First-principles data

Crystal; Space group; Case; Theory; Workfunction [eV]
nickel beryllide; Pm-3m; (110) facet, spin polarisation off; GGA-PBE; 5.14
CeRh; Cmcm; (010) facet; GGA-PBE; 2.83
Nd2ZrC2Se; P63/mmc; (10-12) facet; r2SCAN meta-GGA; 3.26
CsRh2Pb6; P4/mbm; (001) facet; GGA-PBE; 1.24
ZrGaSn; Cmmm; (100) facet; r2SCAN meta-GGA; 3.92
Ta5Ga3; P63/mcm; (10-11) surface; r2SCAN meta-GGA; 4.08
TlSn2As2; R-3m; (0001) facet; r2SCAN+rVV10; 3.68
Co3Si; Pm-3m; (111) facet; GGA-PBE; 4.86
B2 TiOs; -; (110) facet; GGA-PBE; 4.62
ThSn2; Cmcm; (130) facet; GGA-PBE; 3.72
PdTl2; Fm-3m; (110) facet; r2SCAN+rVV10; 4.08
LiLa3; Pm-3m; (221) facet; GGA-PBE; 2.92